## 180-degree domain wall lying in (010) in ferroelectric Pca21 ZrO$_{2}$, wall model: tetragonal pattern reversed, polar layers in register (local Pbca symmetry), ε$_{biaxial}$ = -1% across the polar axis
r2SCAN results
remark: not checked against measurements
domain wall formation energy (DWE): -31.8 mJ/m²
barrier for rigid one-step wall motion, O staying in its cation tetrahedron: 428.2 mJ/m²
polarisation change across the wall, with oxygen remaining in its cation tetrahedron: 110.6 μC/cm²

## head-to-tail 90° domain wall on the (011) plane in Pca21 HfO$_{2}$, a twin that exchanges b and c, by the operation (a,c,b)
r²SCAN+rVV10 results
remark: not checked against measurements
domain wall formation energy (DWE): 348.8 mJ/m²
barrier for rigid one-step wall motion, O staying in its cation tetrahedron: 14.9 mJ/m²
intrinsic coercive field for rigid wall motion at 0 K, with O atoms staying within their cation tetrahedra: 1.3 MV/cm
polarisation change across the wall, with oxygen remaining in its cation tetrahedron: 76.6 μC/cm²
normal expansion at the domain wall, δ$_{⊥}$: 10 pm

## 180-degree domain wall lying in (100) in ferroelectric Pca21 Hf$_{0.5}$Zr$_{0.5}$O$_{2}$, with the tetragonal pattern reversed and the polar layers shifted by half a cell, cations ordered in planes that alternate along c
HSE06 on r²SCAN+rVV10 geometries results
remark: not checked against measurements; the cell's two walls differ
domain wall formation energy (DWE): 812.9 mJ/m²
barrier for rigid one-step wall motion, O staying in its cation tetrahedron: 270.4 mJ/m²